AuGaSeS (C2) by RS-DDH → calculated Eg 2.58 eV
SnGe (C2/m), at 8 GPa by DFT-LDA (remark: without LO-TO splitting) → maximum zone-center phonon frequency (no LO-TO splitting) 309 1/cm
monoclinic Sr₂La₂Ag₂Se₃S₃ (Cm, No. 8) by PET-OMAD-S (machine-learned potential) → heat of formation -1.52 eV atom⁻¹
CrGa2S4 (P-3m1), -0.75% biaxial strain in the (0001) plane by DFT-LDA → net spin moment 0.45 μB per atom
trigonal BaMgHg₂Al₂ (P3̄m1, No. 164), on the lattice of BaMgAu2Al2 by HSE06 hybrid DFT → calculated Eg 0.00 eV
cubic Pd₂AgAs (Fm3̄m, No. 225) by MACE-MPA-0 (machine-learned potential) → minimum optical phonon frequency ω_min at the Γ point (imaginary modes negative) 56.84 1/cm
monoclinic NaRbBi₂Se₄ (C2, No. 5) by PBEsol+D3(BJ) → electron band mass 1.03 mₑ
orthorhombic Pb₂HfTiO₆ (Imm2, No. 44) by r2SCAN meta-GGA → calculated Eg 2.09 eV